atomic O adsorbed on Mo(110) precovered with 1.7 PhEt per nm², 1.75 nm² cell, PhEt: ethylbenzene / rev-vdW-DF2 (remark: this method missed its lab check on clean surfaces; the search may have missed a lower arrangement of the layer) / formation energy (against H2O(g) and H2(g)): -1.88 eV
reaction Fe(NO)(g) + e⁻ → Fe⁻(g) + NO(g) / ωB97M-V//ωB97X-D3(BJ) (remark: not checked against measurements; a ground state's spin is unsure; spin-contaminated) / thermochemical threshold energy at 0 K: 0.68 eV
non-crystalline In–Ga–Zn oxide with [In]:[Ga]:[Zn] = 3:2:1, O atom (bonded to 3 In and 1 Ga; 2.51 Å from the defect) at interstitial H (charge +1; as a hydroxyl; nearest metals Ga at 2.4 Å, In at 2.6 Å, In at 2.9 Å, In at 2.9 Å and In at 3.1 Å) / LAK on r2SCAN geometries (remark: such values missed their lab check; a learned potential made the glass; includes a lasting rearrangement of the glass) / quadrupole coupling C_Q of ¹⁷O: 2.14 MHz
gas-phase ion-pair formation e⁻ + MeN=CH2 → H2CN⁺ (rearranged) + CH3⁻ + e⁻, parent molecule: N-methylmethanimine / r2SCAN-D4//ωB97X-D3(BJ) (remark: not checked against measurements) / thermochemical threshold energy at 0 K: 10.55 eV
amorphous Si3N4 with surface densities of 4.3 NH2 and 4.3 NH per nm², reaction N-H* + RuCp2 → N-Ru(C5H5)* + CpH (RuCp2 = bis(cyclopentadienyl)ruthenium) at a full inhibitor layer of acetylacetone (enol) (bound by Hacac + NH2* → C5H7O2* + NH3; 3.4 per nm²), 1.16 nm² cell, gas at 10 Pa / transition-state theory on HSE06-D3(BJ)//r2SCAN+rVV10 (remark: not checked against measurements; from a constrained structure, not a true saddle; its edge-sharing tetrahedra may be unusually reactive; one patch of a glass that a learned potential made; the slab has a lower form; with estimated vibrations) / Arrhenius activation energy of the reaction from the adsorbed state (250 °C): 6.41 eV / log10 of the rate constant of the reaction from the adsorbed state in s⁻¹ (250 °C): -50.0 / log10 of the reaction probability per collision (250 °C): -61.4
an isolated pair of neutral Ne and Mg atoms, lowest electronic state found / scalar-relativistic r2SCAN / highest occupied orbital energy (2.4 Å apart): -4.52 eV / highest occupied orbital energy (2.6 Å apart): -4.60 eV / highest occupied orbital energy (2.8 Å apart): -4.67 eV / highest occupied orbital energy (3 Å apart): -4.72 eV / highest occupied orbital energy (3.25 Å apart): -4.76 eV
electron-impact fragmentation of BH3 gas into the cation BH2⁺ and the atomic anion H⁻ / r2SCAN-D4//ωB97X-D3(BJ) (remark: not checked against measurements) / thermochemical threshold energy at 0 K: 12.15 eV
As2Se3 (C2/m), Cr interstitial / r2SCAN+rVV10 with HSE06 band edges (remark: a lower state may be missing; a further charge may be stable; this method missed its lab check) / highest stable charge: 3 e